Computed values

YNiRhGe2 (yttrium nickel rhodium germanide) (I-4m2, No. 119)
functional: r2SCAN
electrons per atom (filled shells, Ge 4s): 1.3
band centre from the Fermi level (filled shells, Ge 4s): -9.62 eV
electrons per atom (filled shells, Ge 4p): 3.0
band centre from the Fermi level (filled shells, Ge 4p): -3.79 eV

CeCoGa5 intermetallic (P4/mmm, No. 123)
functional: r2SCAN
electrons per atom (filled shells, Ce 5d): 2.8
band centre from the Fermi level (filled shells, Ce 5d): -2.87 eV
electrons per atom (filled shells, Ce 4f): 1.1
band centre from the Fermi level (filled shells, Ce 4f): -0.47 eV
electrons per atom (filled shells, Co 3d): 8.0
band centre from the Fermi level (filled shells, Co 3d): -1.69 eV

SrCa2Br6 (C2/m)
functional: r²SCAN+rVV10
electrons per atom (filled shells, Br 4p): 5.7
band centre from the valence band top (filled shells, Br 4p): -1.28 eV

Sc3CoRu2Ga3 intermetallic (P-62m, No. 189)
functional: r2SCAN
electrons per atom (filled shells, Sc 3d): 1.8
band centre from the Fermi level (filled shells, Sc 3d): -2.07 eV
electrons per atom (filled shells, Co 3d): 7.9
band centre from the Fermi level (filled shells, Co 3d): -1.60 eV
electrons per atom (filled shells, Ru 4d): 7.6
band centre from the Fermi level (filled shells, Ru 4d): -2.03 eV